- AuSb2GaTe5 (P-3m1), P-3m1 order with 0% unlike pairs: PET-OMat-S (machine-learned potential) (remark: doubtful: it includes the strain energy of another functional's geometry) ΔE vs. P3m1 order 0.921 meV per atom
- Mn2HfO4 (P4_122): PBE+U largest on-site spin moment 4.590 Bohr magnetons
- GaB2Sb3 (P3m1): LDA density of states N(E) averaged over approximately EF ± 0.4 eV 0.132 states/eV per atom
- GaAlAsSb (P3m1), biaxially strained by -1.5% in the (0001) plane: PBE V/N 26.4 Å³/atom
- HfSnO2Te2 (Cmmm), at 16 GPa: SevenNet-l3i5 (machine-learned potential) (remark: doubtful: it relaxed to a cell whose proportions differ from the given one's by over 8%) V/N 18.6 Å³/atom
- Al3InAs4 (P-43m), on the lattice of InGa3As4: HSE06@PBE theoretical minimum direct band gap 2.078 eV
- BaSnZr2O6 (P4/mmm): PBEsol formation energy per atom -2.90 eV/atom
- Ga3InN4 (Pm-3m): LDA V/N 10.1 Å³/atom
- PdO2 (P42/mnm): PBE (remark: doubtful) formation energy per atom -0.32 eV/atom
- In3GaTe2S2 (P3m1), biaxially strained by +1.5% in the (0001) plane: PBE+D3(BJ) (remark: doubtful: the gap is so narrow that the bands may be inverted) direction-averaged hole mass mh (harmonic mean) 0.190 m_e
- Hf2VC3 (C2/m): PET-OMat-S (machine-learned potential) V/N 11.3 Å³/atom
- Cu2ZnTiS4 (I-42m): PET-OMAD-S (machine-learned potential) Hill shear modulus 17.32 GPa, Young's modulus (Voigt–Reuss–Hill average) 48.70 GPa, C11 100.7 GPa, C12 84.06 GPa, C13 76.23 GPa, C33 101.7 GPa
- copper(II) bromide (CuBr2) (P-3m1): rev-vdW-DF2 lowest zone-center optical phonon frequency (negative if imaginary) 48.54 1/cm
- Pt3ZnO4 (Pm-3n): LDA density of states N(E) averaged over approximately EF ± 0.4 eV 0.264 states/eV per atom
- wurtzite gallium nitride, biaxially strained by +1% in the (0001) plane: HSE06@PBE theoretical minimum direct band gap 2.797 eV; vs experimental value: unstrained GaN (hexagonal, P63mc): band gap 3.44 eV (298 K)
- Te (Pm-3m): PBE lattice parameter a 3.199 Å, volumetric mass density 6.472 g/cm3, average nearest-neighbour interatomic distance 3.199 Å, minimum first-shell coordination distance d_min of Te 3.199 Å, longest center-to-vertex distance in the Te coordination polyhedron 3.199 Å; vs experimental value: Te (A8, P3121): density 6.2 g/cm³ (293 K)
- MoP (P-6m2), -3% uniaxial strain along [11-20], other dimensions held: MACE-MPA-0 (machine-learned potential) lowest zone-center optical phonon frequency (negative if imaginary) 221.1 1/cm
- Li3Ag5O4 (C2/m): PBEsol (remark: without LO-TO splitting) top zone-centre optical mode 851 1/cm
- ReSb4 (P-1), +1% biaxial strain in the (100) plane: PBE density of states N(E) averaged over approximately EF ± 0.2 eV 0.350 states/eV per atom
- copper tungstate (CuWO4) (P-1), uniaxial strain ∥ [010]: +1%, transverse dimensions constant: PBE (remark: doubtful) magnetization M 0.17 μB/atom
- CoCu2 (Fm-3m): PBEsol magnetization M 0.54 μB/atom
- Na3BiO4 (Cmmm), -2.4% biaxial strain parallel to (001), zero out-of-plane strain: PET-OMat-S (machine-learned potential) strain energy 6.721 meV per atom, mean in-plane stress (negative in compression) -3.577 GPa
- Ba2BiTaS6 (Fm-3m), pressurized to 4 GPa: PBEsol V/N 24.7 Å³/atom
- VAl3O6 (R3): PBEsol largest on-site spin moment 1.825 Bohr magnetons
- Zr2SSe2Te, nanosheet, +2% equibiaxial in-plane strain: SevenNet-l3i5 (machine-learned potential) strain energy 6.296 meV per atom, mean normal membrane stress (tension positive) 1.148 N/m
- PbPS3 (P2_1/c): PBEsol direction-averaged hole mass mh (harmonic mean) 0.909 m_e
- SiGe (P3m1): GFN1-xTB (tight binding) C33 146.9 GPa, C44 31.79 GPa
- SrMgTi2O6 (I4mm): r²SCAN (remark: doubtful) direction-averaged hole mass mh (harmonic mean) 1.429 m_e
- LiCuBr2, nanosheet, uniaxially strained in-plane by -1%, normal to a shortest lattice vector: PBE average nearest-neighbour interatomic distance 2.518 Å, thickness excluding van der Waals radii 2.817 Å, minimum first-shell coordination distance d_min of Cu 2.517 Å, longest center-to-vertex distance in the Cu coordination polyhedron 2.520 Å, transverse in-plane strain ε_trans 0.044 %
- TiTa (P3m1), pressurized to 6 GPa: PW91 density of states N(E) averaged over approximately EF ± 0.2 eV 1.397 states/eV per atom
- GaAlO3 (R3c), uniaxial [0001] strain of -1%: PBE (remark: doubtful) uniaxial stress (tension positive) -3.177 GPa
- Hf2GeSiSe2 (P-4m2): r²SCAN V/N 18.5 Å³/atom